DFT results

[DFT (PBEsol)] Sc2NO (110) surface (C2/c, monoclinic), film thickness 9.5 Å: density of states within about 0.2 eV of the Fermi level = 0.384 states/eV per atom
[hybrid DFT (HSE06)] B2 RhAl (Pm-3m), Mo substituting for Al, 1 in 16 (remark: doubtful): net spin moment of the cell = 2.624 μB
[DFT (LDA)] ordered MoS1.5Se0.5 (Pmc2_1, orthorhombic), neutral selenium-on-sulfur antisite (SeS) (site 2 of 3), pure-element reservoirs, 24-atom supercell: formation energy = 0.66 eV
[AM05] W2Ba3O9 (R-3c, rhombohedral) (remark: doubtful: it includes the strain energy of another functional's geometry): formation energy = -2.86 eV per atom
[HSE12] W3NbS3Se5 (P3m1, trigonal), substitutional phosphorus impurity at the sulfur site (PS) (site 1 of 3), substitution level 1/9: density of states within about 0.4 eV of the Fermi level = 0.248 states/eV per atom
[DFT (r2SCAN)] ZnMg5O6 (R32, rhombohedral), substitutional nitrogen impurity at the oxygen site (NO) (site 1 of 3), substitution level 1/24: lattice constant a = 6.031 Å, lattice constant c = 12.70 Å, mean distance from the doped site to its 5 nearest neighbours = 2.098 Å, change in volume per atom = 0.606 %
[DFT (r2SCAN)] Al2Ga2PAs3 (Pmm2, orthorhombic): volume = 22.2 Å³ per atom
[PET-OMat-S (machine-learned potential)] BiMgCa (I4/mmm, tetragonal): formation energy = -0.56 eV per atom